crystal	case	functional	remark	formation energy spread (1σ) over sites at charge -1 [eV]
one F atom replacing one O atom in a-InGaZnO4 at a reduced density of 4.75 g/cm³	Fermi level at the conduction band minimum, against ½F2 and ½O2	r2SCAN meta-GGA	a learned potential made the glass; not checked against measurements; some of its traps are shallow in r2SCAN, and may ionise in a larger cell	0.49